We ran r2SCAN+rVV10 on the α-cristobalite SiO2(101) surface, reconstructed and NH2-decorated, after 1.2 NH2/nm² were exchanged for F (1.63 nm² surface cell) (remark: from a provisional projection; the surface is metastable, as it has a lower form) and found that its average ICOHP of the F-Si bonds for added F coordinated to 1 Si is -8.92 eV and its ⟨ICOBI⟩(F–Si), added F, CN_Si = 1 is 0.66.